Computed values

Ag2MnSiSe4 in Pc, #7 / r2SCAN meta-GGA / formation energy: -0.50 eV/atom
C36 HfZn2 in P63/mmc / r2SCAN meta-GGA / formation energy: -0.29 eV/atom
NaCo2S4 in Pm, #6 / r2SCAN meta-GGA / formation energy: -0.62 eV/atom
Sr3SbBr3 in Pm-3m, #221 / r2SCAN meta-GGA / formation energy: -2.04 eV/atom
double perovskite Ba2InSbO6 / r2SCAN meta-GGA / formation energy: -2.41 eV/atom
KBe4P3 in P4/mmm, #123 / LAK / formation energy: -0.45 eV/atom
TbMn2Ge2 in I4/mmm, #139 / r2SCAN meta-GGA / formation energy: -0.60 eV/atom
LuPaO4 in P4/mmm, #123 / r2SCAN meta-GGA / formation energy: -3.98 eV/atom
LaCoNiAs2 in P4/nmm / r2SCAN meta-GGA / formation energy: -0.83 eV/atom
Cu2ZnSiTe2Se2 in P1 / r²SCAN+rVV10 / formation energy: -0.33 eV/atom
KTcO4 in P2_1/c, #14 / r²SCAN+rVV10 / formation energy: -1.83 eV/atom; vs measured: KTcO4 (I41/a): formation enthalpy = -1035.1 kJ/mol (298 K)
BaCa2Al2O6 in P2_1/c, #14, no spin / r2SCAN meta-GGA / formation energy: -3.14 eV/atom